crystal; space group; case; functional; remark; substitutional energy [eV]
Al₂FeLiO₆; C2/m; Ru on the Fe site, 1 in every 5 substituted; r2SCAN+rVV10; not the ground state; 1.04